Simulation summary

## BaCuSeF in P4/nmm
DD-RSH-CAM results
computed band gap: 3.34 eV
measured: band gap = 3.0 eV (298 K, bulk sample, undoped)